Simulation summary

Compound & Space group & Theory & Result \\
\hline
calcium oxide (CaO) & P6$_{3}$/mmc & r2SCAN with spin–orbit coupling & SOC-induced valence-band spin splitting 0.00 meV; α (VB spin splitting) 0.00 eV Å; conduction-electron spin splitting 0.00 meV; spin-splitting parameter α of the conduction band 0.00 eV Å \\
IrMgRhTa & I-4m2 & r2SCAN & N(E$_{F}$) with SOC 0.27 per eV per atom; binding energy per atom relative to free atoms (SOC included) 5.88 eV/atom \\
Cs$_{3}$Cu$_{3}$P$_{2}$ & R-3m & r2SCAN+rVV10 shifted to the HSE06 gap & index of refraction at 589 nm for light polarized perpendicular to the c-axis 3.13; RI at 589 nm (along c) 2.91 \\
Rb2AsH & Cmcm & r2SCAN+rVV10 & per-atom electron population of the occupied H(1s) states 1.1; normalized first moment of the occupied H 1s projected density of states about the VBM -5.92 eV \\
Cs$_{3}$I$_{5}$Li$_{2}$ & Imm2 & r2SCAN+rVV10 shifted to the HSE06 gap & refractive index along the a axis at 589 nm 1.88; n$_{b}$(589 nm) 1.88; RI at 589 nm (along c) 1.89 \\
In & Fddd & r2SCAN & imaginary part of the interband dielectric function at 0.5 eV 62; imaginary part of the interband dielectric function at 0.75 eV 74; imaginary part of the interband dielectric function at 1 eV 52; imaginary part of the interband dielectric function at 1.25 eV 33; imaginary part of the interband dielectric function at 1.5 eV 22; imaginary part of the interband dielectric function at 2 eV 16 \\
Mg$_{12}$Y & I4/mmm & r2SCAN & ⟨V$_{Bader}$⟩(Y) 23.4 Å^3; ⟨V$_{Bader}$⟩(Mg) 16.2 Å^3 \\
KO$_{4}$RbU & I4mm & r2SCAN & per-atom electron population of the occupied U(5f) states 2.5; normalized first moment of the occupied U 5f projected density of states about the VBM -1.90 eV; per-atom electron population of the occupied O(2p) states 4.7; normalized first moment of the occupied O 2p projected density of states about the VBM -2.09 eV \\
Rb2Er2HfTe6 & C2/m & r2SCAN+rVV10 & VB1–VB2 splitting 0.00 eV \\
CuTa$_{2}$ & I4/mcm & r2SCAN & minimum Cu–Cu interatomic distance 2.40 Å; shortest Ta–Cu distance 2.66 Å \\
Cs$_{2}$Cu$_{2}$HfSe$_{4}$ & C222 & r2SCAN+rVV10 & conduction-band effective mass 0.55 m_e \\
juangodoyite C$_{2}$CuNa$_{2}$O$_{6}$ & - & r2SCAN+U & net magnetization 0.092 T \\
Ag$_{2}$BaS$_{3}$SiTe & P1 & r2SCAN+rVV10 & hole mass along an axis tilted 19° from [111] 0.31 m_e; hole effective mass at 12° from the a axis 0.42 m_e; hole mass along an axis tilted 9° from [01−1] 0.91 m_e \\
Cm$_{4}$Se$_{7}$S & P1 & r2SCAN & conduction-band effective mass 0.43 m_e \\
BaAsSe3 & Pna21 & r2SCAN+rVV10 & V/N 29.5 Å^3/atom \\
HfMnRhTi & P4mm & r2SCAN & σ$_{abs}$/V for a small spherical nanoparticle in water at λ = 400–700 nm 9.1 μm²/μm³; σ$_{abs}$/V for a small spherical nanoparticle in water at λ = 700–1350 nm 4.2 μm²/μm³ \\